{"formula": "K2NiF4-type Ca2SiO4", "case": "biaxial ε∥ = +1%, (100) plane", "xc": "r2SCAN", "ΔE vs. the undeformed cell [meV per atom]": 2.181, "average in-plane stress (tensile positive) [GPa]": 3.248}
{"formula": "monoclinic Ga4Te5S", "sg": "Cm", "xc": "HSE06", "remark": "doubtful: it includes the strain energy of another functional's geometry", "energy of mixing ΔE_mix (reference states: Ga2S3 and Ga2Te3, both in space group I41md) [meV per atom]": -0.763}